PET-OMat-S (machine-learned potential) predicts that PbSn2Ti3Zr3 (P-62m) has a bulk modulus B of 106 GPa.